When an In atom (bonded to 5 O at 2.03 to 2.30 Å) in low-density a-InGaZnO4 (ρ = 4.75 g/cm³) (quenched, defect-free, sample ID 1) is calculated with r²SCAN with semicore states (remark: such values missed their lab check, which had only other elements; a learned potential made the glass), the QCC C_Q for In-115 is -334 MHz.